{"compound": "cubic SnZnRhNi", "space_group": "#216", "method": "DFT-r2SCAN", "mean Bader basin volume (Ni) [Å³]": 12.7, "mean Bader basin volume (Rh) [Å³]": 17.4, "mean Bader basin volume (Zn) [Å³]": 11.5, "mean Bader basin volume (Sn) [Å³]": 15.8}
{"compound": "orthorhombic K₂SiAs₂", "space_group": "#72", "method": "r2SCAN+rVV10", "mean Bader basin volume (K) [Å³]": 23.2, "mean Bader basin volume (Si) [Å³]": 13.4, "mean Bader basin volume (As) [Å³]": 42.5}
{"compound": "tetragonal Zn₅ScY₄", "space_group": "#123", "method": "DFT-r2SCAN", "mean Bader basin volume (Y) [Å³]": 17.5, "mean Bader basin volume (Sc) [Å³]": 12.8, "mean Bader basin volume (Zn) [Å³]": 27.0}
{"compound": "orthorhombic Zn₃Y", "space_group": "#63", "method": "DFT-r2SCAN", "mean Bader basin volume (Y) [Å³]": 16.2, "mean Bader basin volume (Zn) [Å³]": 19.1}
{"compound": "orthorhombic AmZnLaRaO₅", "space_group": "#69", "method": "DFT-r2SCAN", "mean Bader basin volume (Ra) [Å³]": 25.2, "mean Bader basin volume (La) [Å³]": 17.4, "mean Bader basin volume (Zn) [Å³]": 10.7, "mean Bader basin volume (Am) [Å³]": 17.2, "mean Bader basin volume (O) [Å³]": 13.4}
{"compound": "tetragonal AlCrV₂", "space_group": "#123", "method": "DFT-r2SCAN", "mean Bader basin volume (V) [Å³]": 12.8, "mean Bader basin volume (Cr) [Å³]": 14.4, "mean Bader basin volume (Al) [Å³]": 15.2}
{"compound": "rhombohedral Sn₃FeNa₃S₈", "space_group": "#166", "method": "DFT-r2SCAN", "mean Bader basin volume (Na) [Å³]": 9.6, "mean Bader basin volume (Fe) [Å³]": 10.6, "mean Bader basin volume (Sn) [Å³]": 15.8, "mean Bader basin volume (S) [Å³]": 30.0}
{"compound": "cubic WV₄Ta", "space_group": "#216", "method": "DFT-r2SCAN", "mean Bader basin volume (Ta) [Å³]": 16.6, "mean Bader basin volume (V) [Å³]": 12.2, "mean Bader basin volume (W) [Å³]": 21.5}
{"compound": "Sr2PdPtAl4", "space_group": "Amm2", "method": "DFT-r2SCAN", "mean Bader basin volume (Sr) [Å³]": 20.5, "mean Bader basin volume (Pd) [Å³]": 34.5, "mean Bader basin volume (Pt) [Å³]": 39.4, "mean Bader basin volume (Al) [Å³]": 16.1}
{"compound": "rhombohedral HfLa₆O₁₂", "space_group": "#148", "method": "DFT-r2SCAN", "mean Bader basin volume (La) [Å³]": 18.7, "mean Bader basin volume (Hf) [Å³]": 10.5, "mean Bader basin volume (O) [Å³]": 15.6}
{"compound": "Mg4Rh3Zn", "space_group": "I4/mmm", "method": "DFT-r2SCAN", "mean Bader basin volume (Mg) [Å³]": 5.3, "mean Bader basin volume (Rh) [Å³]": 26.3, "mean Bader basin volume (Zn) [Å³]": 20.8}
{"compound": "orthorhombic Ru₄MnNb₃", "space_group": "#47", "method": "DFT-r2SCAN", "mean Bader basin volume (Nb) [Å³]": 12.9, "mean Bader basin volume (Mn) [Å³]": 11.2, "mean Bader basin volume (Ru) [Å³]": 18.2}
{"compound": "monoclinic Ga₂Si₂O₇", "space_group": "#14", "method": "DFT-r2SCAN", "mean Bader basin volume (Ga) [Å³]": 7.9, "mean Bader basin volume (Si) [Å³]": 2.7, "mean Bader basin volume (O) [Å³]": 14.2}
{"compound": "monoclinic Rh₃Fe₉B₄", "space_group": "#6", "method": "DFT-r2SCAN", "mean Bader basin volume (Fe) [Å³]": 10.1, "mean Bader basin volume (Rh) [Å³]": 14.9, "mean Bader basin volume (B) [Å³]": 8.2}
{"compound": "tetragonal Os₂AcSi₂", "space_group": "#139", "method": "DFT-r2SCAN", "mean Bader basin volume (Ac) [Å³]": 23.0, "mean Bader basin volume (Os) [Å³]": 22.2, "mean Bader basin volume (Si) [Å³]": 13.9}
{"compound": "orthorhombic Ir₃Rh₂Fe₃", "space_group": "#47", "method": "DFT-r2SCAN", "mean Bader basin volume (Fe) [Å³]": 9.6, "mean Bader basin volume (Rh) [Å³]": 14.5, "mean Bader basin volume (Ir) [Å³]": 16.5}